## orthorhombic Pca2₁ ZrO$_{2}$, (001) film, ε$_{biax}$ = +3%, homogeneous ferroelectric switching, layer-swapping path (polar to spacer, spacer to polar)
DFT (r2SCAN) results
remark: the same calculation in r2SCAN+rVV10 missed its lab check; real films switch at far lower fields
E$_{c}$ (intrinsic, max. path slope, forward): 34.2 MV/cm
ideal coercive field from the steepest point of the switching energy profile, backward: 30.5 MV/cm

## ZrO$_{2}$:Fe (Pca2₁, 18.8% cation-site substitution, 4.69% of O sites vacant for charge balance), unstressed, one Zr$_{26}$Fe$_{6}$O$_{61}$ SQS, uniform polarization inversion, SA-type oxygen displacement across the cation planes, Pbcm structure on the path
DFT-PBEsol results
remark: the same calculation in r2SCAN+rVV10 missed its lab check; real films switch at far lower fields
E$_{c}$ (intrinsic, max. path slope, forward): 13.5 MV/cm
ideal coercive field from the steepest point of the switching energy profile, backward: 11.2 MV/cm